First-principles data

r2SCAN+rVV10 run on wurtzite AlN with Ca on 12.5% of the cation sites and Hf on 12.5% of the cation sites, stress-free, one quasi-random Al36Ca6Hf6N48 cell, lowest unconstrained path found for polarization reversal in 48 formula units (remark: not checked against measurements) finished: ferroelectric switching energy barrier = 61.4 meV per formula unit
DFT (PBEsol) run on wurtzite-structure AlN with 8.33% of its cation sites occupied by B, (0001) film at +1% biaxial strain, one quasi-random Al44B4N48 cell, uniform polarization reversal through the layered hexagonal structure (remark: not checked against measurements) finished: ferroelectric switching energy barrier = 315.7 meV per formula unit, energy of the switched state relative to the initial state, with the dopant sites unchanged = 0.0 meV per formula unit
HSE06 on r2SCAN+rVV10 geometries run on polar orthorhombic ZrO2 (space group Pca2_1) with 6.25% of the cations replaced by Y and 6.25% by Nb, (001) film at 0% biaxial strain, one quasi-random Zr28Y2Nb2O64 cell, lowest unconstrained path found for polarization reversal in 32 formula units (remark: not checked against measurements) finished: ferroelectric switching energy barrier = 26.0 meV per formula unit
DFT (PBEsol) run on wurtzite-structure Al0.67Sc0.33N with 16.7% of its cation sites occupied by Y, stress-free, one quasi-random Al24Sc16Y8N48 cell, uniform polarization reversal through the layered hexagonal structure (remark: not checked against measurements) finished: ferroelectric switching energy barrier = 58.2 meV per formula unit, energy of the switched state relative to the initial state, with the dopant sites unchanged = -0.2 meV per formula unit